r²SCAN with independent particles and HSE06's gap, at long wavelengths run on MgAl10O16 [R3m], gap: HSE06, wavelength: 193, thickness: 500 finished: independent-particle refractive index in the long-wavelength limit = 1.68, independent-particle birefringence Δn in the long-wavelength limit = 0.009; vs measured: MgAl10O16 (spinel, Fd-3m): refractive index 1.729 (at 589 nm, synthetic)